Computed values

Calculations on SiMeCl3 adsorbed on Si0.5Ge0.5(100)-(2×1), with one H on each dimer atom (molecular adsorption, coverage 0.82 nm⁻²) with rev-vdW-DF2//r²SCAN+rVV10 (remark: not checked against measurements; one random arrangement of the alloy) yield a ΔE_ads (negative means binding) of -0.31 eV.

With B2GP-PLYP-D3(BJ)//ωB97X-D3(BJ), we obtain for the gas-phase dissociation TaOBr2 → TaBr2 + O (remark: not checked against measurements; a ground state's spin is unsure) an energy required to break the bond at T = 0 K of 8.30 eV.